Calculated properties

## amorphous CaMgSi2O6 network, reaction Mg-O + NH3 → Mg-NH2 + H-O of one molecule with one Mg-O bond, a 1.97-Å bond chosen so that the product is low in energy, with 4 O on the attacked Mg and 1 Si plus 2 Mg on the leaving O at 112° and 125° to the bond
r2SCAN+rVV10 results
remark: barely checked against measurements; a learned potential made the glass; other bonds change too; probably about 0.2 eV too low, to judge by coupled cluster on molecules; the search is unsure in glasses with a metal; the attacked bond doesn't fully break
transition-state energy (relative to the free gas and the empty glass): 1.00 eV

## amorphous LaAlO3 network, reaction Al-O + NH3 → Al-NH2 + H-O of one molecule with one Al-O bond, at one 1.78 Å bond picked for a low transition state and for a low product, with the attacked Al bonded to 4 O, and the leaving O to 3 Al and 1 La at angles of 91°, 92° and 175° to the bond
PBE0-D3(BJ) on r2SCAN+rVV10 geometries results
remark: barely checked against measurements; a learned potential made the glass; other bonds change too; probably about 0.2 eV too low, to judge by coupled cluster on molecules; the search is unsure in glasses with a metal
transition-state energy (relative to the free gas and the empty glass): -0.17 eV
activation barrier (from the molecule's lowest state beside the bond): 0.83 eV

## otherwise adsorbate-free GaN(10-10) surface, reaction N2H4(g) + H* → N2H3* + H2(g) (exchange with a surface group; the molecule's H atom bonds to the surface group's H atom, and the rest of the molecule stays on the surface) at a surface Ga atom, 1.32 nm² surface cell
ωB97M-V//r2SCAN+rVV10 results
remark: not checked against measurements
transition-state energy (relative to the separated reactants): 0.13 eV
reverse barrier (from the adsorbed products): 0.80 eV

## amorphous La2Hf2O7 network, reaction La-O + NH3 → La-NH2 + H-O of one molecule with one La-O bond, one bond, 2.41 Å, low-TS and low-product site, attacked La: 6 O, leaving O: 1 Hf, 2 La, at 86° and 117° to the bond
rev-vdW-DF2 on r2SCAN+rVV10 geometries results
remark: barely checked against measurements; a learned potential made the glass; other bonds change too; probably about 0.2 eV too low, to judge by coupled cluster on molecules; the search is unsure in glasses with a metal; the energy may include a settling of the glass
transition-state energy (relative to the free gas and the empty glass): 0.27 eV

## hydrogenated amorphous silicon carbide (SiC:H) with 42% H (modelled as Si40C44H60), reaction Si-Si + H2S → Si-SH + H-Si of one molecule with one Si-Si bond, mean over 3 typical bonds
PBE0-D3(BJ) on r2SCAN+rVV10 geometries results
remark: barely checked against measurements; the glass is a bond-switching model; probably about 0.2 eV too low, to judge by coupled cluster on molecules; many such bonds gave no path
transition-state energy (relative to the free gas and the empty glass): 2.55 eV
activation barrier (from the molecule's lowest state beside the bond): 1.88 eV

## x = 1.5 composition of a-SiOₓ modeled by Si44O66, reaction Si-O + HCl → Si-Cl + H-O of one molecule with one Si-O bond, a 1.63 Å bond chosen as representative, in a 146° Si–O–Si bridge, with 3 O and 1 Si on the attacked Si and 2 Si on the leaving O
rev-vdW-DF2 on r2SCAN+rVV10 geometries results
remark: barely checked against measurements; the glass is a bond-switching model; probably about 0.2 eV too low, to judge by coupled cluster on molecules; the attacked bond doesn't fully break
transition-state energy (relative to the free gas and the empty glass): 1.29 eV
activation barrier (from the molecule's lowest state beside the bond): 1.02 eV

## hydrogenated amorphous silicon, with 10% H (modelled as H12Si108), reaction Si-Si + CH3OH → Si-OCH3 + H-Si of one molecule with one Si-Si bond, at one 2.29 Å bond picked as typical, with the attacked Si bonded to 2 H and 2 Si, and the leaving Si to 4 Si at angles of 101°, 103° and 132° to the bond
r2SCAN on r2SCAN+rVV10 geometries results
remark: barely checked against measurements; a learned potential made the glass; other bonds change too; some cells of the glass have a lower form; probably about 0.2 eV too low, to judge by coupled cluster on molecules; the highest of 2 saddles; the attacked bond doesn't fully break; a higher saddle may lie on the way
transition-state energy (relative to the free gas and the empty glass): 3.06 eV

## Si(100) 2×1 with both atoms of every dimer bearing one Cl, etch step (*Si)2(*SiCl)SiCl + Br(g) → Si-Br-Si, with the radical bridging the two atoms whose bond has parted (Br• breaking the Si-Si dimer bond), 1.18 nm² surface cell
RPBE//r2SCAN+rVV10 results
remark: r2SCAN+rVV10 missed its lab check on barriers; a barrierless path may exist; other bonds change too; semilocal DFT tends to lower or remove radicals' barriers; the path was followed in a higher electronic state; the saddle covers only part of the step; without the halogen atom's spin-orbit coupling
transition-state energy (relative to the separated reactants): 0.51 eV

## amorphous WO3 network, reaction W-O + HBr → W-Br + H-O of one molecule with one W-O bond, at one 1.7 Å bond picked for a low transition state, with the attacked W bonded to 5 O, and the leaving O to 1 W
r2SCAN+rVV10 results
remark: barely checked against measurements; a learned potential made the glass; its cells are open ones, with large voids; probably about 0.2 eV too low, to judge by coupled cluster on molecules; the search is unsure in glasses with a metal; the attacked bond doesn't fully break
transition-state energy (relative to the free gas and the empty glass): -0.23 eV
activation barrier (from the molecule's lowest state beside the bond): 0.24 eV

## a-C:H with 36 at.% H (modeled as C96H54), reaction C=C + NH3 → C(NH2)-CH of one molecule with one C=C bond, lowest located in a site search for this bond type
rev-vdW-DF2 on r2SCAN+rVV10 geometries results
remark: barely checked against measurements; the glass is a bond-switching model; probably about 0.2 eV too low, to judge by coupled cluster on molecules
transition-state energy (relative to the free gas and the empty glass): 1.61 eV

## H-containing amorphous SiOCN (11 at.% H, simulated as Si40O40N18C10H14), reaction Si-C + HBr → Si-Br + H-C of one molecule with one Si-C bond, for one 1.98 Å Si–C bond giving a low transition state and a low product, where the attacked Si has 2 O, 1 N and 1 C nearest neighbours and the leaving C has 2 H and 2 Si at 97°, 109° and 140° to the bond
PBE0-D3(BJ) on r2SCAN+rVV10 geometries results
remark: barely checked against measurements; the glass is a bond-switching model; probably about 0.2 eV too low, to judge by coupled cluster on molecules
transition-state energy (relative to the free gas and the empty glass): 0.49 eV
activation barrier (from the molecule's lowest state beside the bond): 1.13 eV

## Si42C10O64 model of amorphous silicon oxycarbide containing 9 at.% carbon and no hydrogen, reaction Si-O + H2S → Si-SH + H-O of one molecule with one Si-O bond, attack at the Si of one SiO3C1 unit, 1.67 Å bond taken as typical, leaving O shared by 2 Si with a bridging angle of 131°
r2SCAN+rVV10 results
remark: barely checked against measurements; the glass is a bond-switching model; other bonds change too; probably about 0.2 eV too low, to judge by coupled cluster on molecules; the highest of 2 saddles
transition-state energy (relative to the free gas and the empty glass): 2.42 eV
activation barrier (from the molecule's lowest state beside the bond): 2.89 eV

## amorphous Y2O3 network, reaction Y-O + H2 → Y-H + H-O of one molecule with one Y-O bond, local geometry of one bond selected for a low transition state: length 2.32 Å, Y–O–Y angles involving it 96° and 131°, 6 O nearest neighbours at the attacked Y, 3 Y at the leaving O
rev-vdW-DF2 on r2SCAN+rVV10 geometries results
remark: barely checked against measurements; a learned potential made the glass; other bonds change too; probably about 0.2 eV too low, to judge by coupled cluster on molecules; the search is unsure in glasses with a metal
transition-state energy (relative to the free gas and the empty glass): 0.33 eV

## H-passivated AlN(0001), except at the reaction site, reaction AlCH3(g) + NH2* → NH(AlH(CH3))* (insertion in a surface bond) at a surface Al atom, 0.75 ML H coverage, H on an adjacent Al, 1.00 nm² surface cell
rev-vdW-DF2//r2SCAN+rVV10 results
remark: not checked against measurements; a lower path may exist; the path was followed in a higher electronic state; the surface rearranged as it relaxed
transition-state energy (relative to the separated reactants): -1.31 eV
reverse barrier: 1.89 eV

## Ge(100) 2×1 with both atoms of every dimer bearing one H, etch step (*Ge)2GeBr2 + Br(g) → (*Ge)GeBr3 + *Ge• (Br• breaking the Ge-Ge back bond; once the site has reacted with 1 HBr), 1.28 nm² surface cell
r2SCAN+rVV10 results
remark: this method missed its lab check on barriers; a barrierless path may exist; its electronic state is in doubt; semilocal DFT tends to lower or remove radicals' barriers; the path was followed in a higher electronic state; the saddle covers only part of the step; without the halogen atom's spin-orbit coupling
transition-state energy (relative to the separated reactants): -1.13 eV

## hydroxylated α-Al2O3(0001), with 15.3 bridging OH per nm², reaction O-H* + NbF5 → O-NbF4* + HF (first ligand exchange), 1.37 nm² cell
r2SCAN+rVV10 results
remark: this method missed its lab check on barriers
transition-state energy (relative to the separated reactants): -1.25 eV
reverse barrier (from the adsorbed products): 0.95 eV
overall barrier (largest rise from any state to a later one, desorption included): 0.76 eV